Formula, System, Theory, Remark, Result
isolated Mg⁰–Mg⁰ atom pair, "lowest-energy electronic solution found, classical scattering integral over the repulsive part of the pair potential, energy as ECM", scalar-relativistic CCSD(T), not checked against measurements, momentum-transfer cross section (at 100 eV) 2.39 Å²; momentum-transfer cross section (at 300 eV) 1.33 Å²; momentum-transfer cross section (at 1000 eV) 0.534 Å²; momentum-transfer cross section (at 3000 eV) 0.212 Å²
added Sn atom in a-SiO2, EF = (E_VBM + E_CBM)/2, HSE06 on r2SCAN geometries, not checked against measurements; a learned potential made the glass, most stable charge state 1 e
a-Si3N4 with an areal density of 4.3 per nm² for NH2 and 4.3 per nm² for NH, "reaction Mo(CO)6 → Mo(CO)5* + CO at a full inhibitor layer of CF3COOH (bound by CF3COOH + NH2* → C2O2F3* + NH3; 3.4 per nm²), A = 1.16 nm² per cell", HSE06-D3(BJ)//r2SCAN+rVV10, "not checked against measurements; from a constrained structure, not a true saddle; its edge-sharing tetrahedra may be unusually reactive; one patch of a glass that a learned potential made; the slab has a lower form", "transition-state energy (relative to the separated reactants) 1.51 eV; activation barrier (from the adsorbed state) 1.99 eV; shift of the transition-state energy by the inhibitor (inhibited less uninhibited surface, each at its best site) 1.02 eV"
glassy AlOF, "reaction Al* + 3 F* + HI(g) → Al vacancy + AlF2I(g) + HF(g) at a top Al atom (originally bonded to 4 F and 2 O), 1.39 nm² cell of a rebuilt version of the surface", r2SCAN+rVV10, this method missed its lab check on which materials etch; one site of one small amorphous model, overall reaction energy per atom removed 5.91 eV